First-principles data

Q: What does PET-OMat-S (machine-learned potential) give for Mg₄STe₃ (space group P4̄m2, tetragonal) (+1.5% biaxial strain in the (001) plane)?
A: The E_strain is 1.613 meV/atom and the direction-averaged in-plane stress σip (positive for tension) is 0.550 GPa.